DFT results

InSH (P$\bar{6}$m2) | PET-OMat-S (machine-learned potential) | volume per atom 14.9 Å3/atom
HgZnTe$_2$ (R3m) | SCAN+rVV10 (remark: doubtful: the gap is so narrow that the bands may be crossed or inverted) | calculated band gap 0.07 eV
AlSe (Pnnm) | r²SCAN+D4 (remark: without LO-TO splitting) | top zone-centre optical mode 446 cm⁻¹
NaHS (P2$_1$/m) | DFT-HSE06 | calculated lowest direct band-gap energy E$_{dir}$ 4.384 eV
Rb5NaSOTe (P4mm) | evGW0@r²SCAN | calculated band gap 2.47 eV
Li$_2$BaCaAs$_2$ (P$\bar{3}$m1) | DFT-HSE06 | calculated band gap 1.23 eV
ScInAlN3 (P-3m1) | DFT-HSE06 | calculated lowest direct band-gap energy E$_{dir}$ 2.614 eV
CaCu$_2$Ag$_2$ (I4/mmm) | DFT-PBEsol | electron-phonon resistivity at 300 K 7.0 micro-ohm cm
SrCaB4C4 (I422) | TPSS | calculated band gap 0.47 eV
Ir4Sb4Se3S (R3) | DFT-HSE06 | ρ 10.86 g/cm³ | mean distance to the closest neighbouring atom 2.532 Å | lattice constant a 8.678 Å | lattice constant c 10.72 Å | average of the 4 shortest interatomic distances from the Sb site 2.593 Å
Mg$_2$Cd$_2$STe$_3$ (Cm), at 1 GPa | DFT-HSE06 | calculated band gap 2.11 eV
Sc$_3$Pd$_2$Ni (P4/mmm) | optB88-vdW | volume per atom 17.2 Å3/atom
HfSn$_2$SSe$_5$ (P3m1) | mBEEF | hole effective mass m$_h$* harmonically averaged over directions 0.565 m_e
ZrNbSiC (P6$_3$mc) | DFT-HSE06 | heat of formation -0.77 eV/atom
Sn$_2$Ge$_5$C (Cmm2), ε$_{biax}$ = +1.6% in the (100) plane | SOGGA | volume per atom 22.3 Å3/atom
Hf2SnPtSe8 (P2/m) | r²SCAN+rVV10 | volume per atom 24.8 Å3/atom
SrCa$_5$P$_3$At$_3$ (Cm), at 3 GPa | DD-r²SCANH | calculated lowest direct band-gap energy E$_{dir}$ 3.067 eV
CsKMgSe$_2$ (I$\bar{4}$m2) | DFT-r2SCAN | CBM effective mass 0.27 m_e
Ti$_4$TaWAl$_6$ (C2/m) | r²SCAN+SOC | mean density of states in a window of roughly ±0.4 eV centred on E$_F$ 0.623 states/eV per atom | enthalpy of mixing ΔH$_{mix}$ from the Cmmm end members Ti$_2$TaAl$_3$ and Ti$_2$WAl$_3$ 7.024 meV/atom
cubic GaN, uniaxial strain ε = +2.25% along [111] | GFN1-xTB (tight binding) | energy relative to the unstrained structure 3.363 meV/atom | uniaxial tensile stress (negative in compression) 3.676 GPa
Mg$_4$Te$_3$Se (Pmm2) | DFT-PBEsol | heat of formation -0.91 eV/atom
LiLaNBr (R3m) | DFT-PBEsol | CBM effective mass 0.41 m_e
Y$_2$La$_4$Pd$_3$Pt$_3$ (I4/mmm) | DFT-r2SCAN | heat of formation -1.01 eV/atom
AlGaP$_2$O$_8$ (C2) | BEEF-vdW | volume per atom 14.7 Å3/atom
V3Mo3Sb2 (R32) | rVV10 | heat of formation -0.02 eV/atom
Be$_2$AuGaSe$_4$ (I$\bar{4}$2m) | PBEsol+D3(BJ) | heat of formation -0.45 eV/atom
Au$_2$Cu (I4/mmm) | BEEF-vdW (remark: without LO-TO splitting) | top zone-centre optical mode 173 cm⁻¹
PdCu$_4$ (I4/m), uniaxial strain ε = +1.5% along [001] | DFT-PBEsol | mean density of states in a window of roughly ±0.2 eV centred on E$_F$ 0.325 states/eV per atom | energy relative to the unstrained structure 0.707 meV/atom | uniaxial tensile stress (negative in compression) 1.266 GPa
In$_2$GaAl$_2$N$_5$ (R3m) | HISS | calculated band gap 2.74 eV
Na$_4$LiI$_5$ (R$\bar{3}$m) | MACE-MPA-0 (machine-learned potential) | heat of formation -1.38 eV/atom
Cu2ScAlO4 (R-3m), 1 + 1 superlattice | DFT-PBEsol | volume per atom 11.3 Å3/atom
cubic BaF2 (Fm-3m) | DFT-r2SCAN | direction-averaged lattice contribution to the thermal conductivity at 300 K 8.163 W/(m K) | average lattice thermal conductivity of the isotopically pure crystal at 300 K 8.186 W/(m K) [observed: thermal conductivity 11.72 W/(m K) (single crystal)]